Calculated properties

CuScS2 (P3m1), interstitial H by the study of a defect (r²SCAN, against HSE06's band edges) => E_f(defect) at EF = (EV + EC)/2 for the most favorable chemical potentials 1.94 eV
silver bismuth sulfide (AgBiS2) (C2/c, No. 15) by r²SCAN+rVV10 => K0 35 GPa
Pb2La15Ga2Al13O48 (R3) by r²SCANh => computed VBM–CBM gap 4.6 eV
VAgCs2TeS3 (Cc, No. 9) by DFT (r2SCAN) => formation enthalpy -1.1 eV atom⁻¹
Bi3Sb2Cl15 (Cc) by r²SCAN+rVV10 => formation enthalpy -1.2 eV atom⁻¹
GaLiSi2O6 (C2/c, No. 15) by DFT (r2SCAN) => K0 130 GPa
zirconium niobium gallium germanide (ZrNbGaGe3) (C2, No. 5), (100)-oriented surface by DFT (r2SCAN) => WF 4.2 eV
AlPdCuSrS4 (I-4, No. 82) by hybrid DFT (HSE06) => formation enthalpy -1.1 eV atom⁻¹
Al7Zn7CuGeP8S8 (Cm, No. 8) by hybrid DFT (HSE06) => volume 20 Å^3/atom
Sr5O2(AsO4)2 (P21) by HSEsol => volume 16 Å^3/atom
Mo6HfS14I4Br2Cl6 (C2/m, No. 12) by r²SCAN+D4 => density ρ 3.76 g/cc, decomposition energy ΔEd (compound minus competing phases) 67 meV per atom
Fe4Mn6Ge5Si (P1, No. 1) by DFT (r2SCAN) => K0 115 GPa
Nb2TeSe3I4 (Pc, No. 7) by r²SCAN+rVV10 => volume 35 Å^3/atom
PdBi3Ge2O11 (Pnnn, No. 48) by DFT (r2SCAN) (remark: the magnetic order is undecided) => largest site-resolved magnetic moment 0.12 μB, saturation magnetisation μ_0M_s 0.05 T, magnitude of the spin polarisation P at the Fermi energy 1 %
AuIn intermetallic (P6_3/mmc, No. 194) by DFT (r2SCAN) => K0 86 GPa
zirconium antimonide (ZrSb2) (P4/nmm, No. 129) by r²SCAN+rVV10 => computed VBM–CBM gap 0.0 eV
TiO5S (Pnma, No. 62) by hybrid DFT (HSE06) => magnetic moment 0.0 μB per atom
neodymium promethium fluoride (NdPmF6) (P321, No. 150) by hybrid DFT (HSE06) (remark: 4f levels left out) => computed Eg^dir 10.04 eV
sodium lithium sulfide (NaLi3S2) (P2_1/m, No. 11) by hybrid DFT (HSE06) => computed Eg^dir 4.68 eV
LaRu2Si2 (I4/mmm), (001) surface by r²SCAN+rVV10 => specific surface energy 1.6 J m⁻²
SrAcS2 (R-3m) by DFT (r2SCAN) => density ρ 5.64 g/cc, decomposition energy ΔEd (compound minus competing phases) 35 meV per atom, energy of cohesion 5.15 eV atom⁻¹, density of states at the Fermi level 0.37 per eV per atom
cesium sodium tantalum telluride (Cs2NaTaTe4) (I-42m, No. 121) by r²SCAN+rVV10 (remark: with most of the surface rearranged) => Wulff shape elongation 1.12, flatness of the minimum-surface-energy crystal shape 1, fractional area of the dominant set of symmetry-equivalent faces on the Wulff polyhedron 52 %, Wulff-averaged surface energy 0.24 J m⁻², formation energy of a 5 nm nanoparticle -0.846 eV atom⁻¹, sphericity of the Wulff shape 0.93
Mg5Zn11O16H15F15 (P1, No. 1) by DFT (r2SCAN) => STH binding energy 1.22 eV, hole polaron level above the VBM 2.33 eV
Mo5UY35LaO72 (P1, No. 1) by DFT (r2SCAN) => volume 14 Å^3/atom
ScIn3(PO4)4 (P-4m2), (100) surface by DFT (r2SCAN) => specific surface energy 0.7 J m⁻²
Ti2CuAu3In2 intermetallic (P-4m2, No. 115), (112)-oriented surface by RPBE => DFT-RPBE adsorption energy E_ads of H -0.21 eV
molybdenum boride (MoB2) (C2/m, No. 12) by DFT (r2SCAN) => magnetic moment 0.0 μB per atom
HfNi4Zn (F-43m) by DFT (r2SCAN) => K0 194 GPa
Fe5Ga3 intermetallic (Cmmm, No. 65) by DFT (r2SCAN) => K0 145 GPa
rubidium scandium arsenide (Rb3ScAs2) (Ibam, No. 72), (010)-oriented surface by DFT (r2SCAN) => E_vac − E_VBM 1.7 eV
lithium magnesium nitride (Li4MgN2) (C2/m, No. 12) by hybrid DFT (HSE06) => computed Eg^dir 2.40 eV
Ba4WO7 (P21) by hybrid DFT (HSE06) => volume 18 Å^3/atom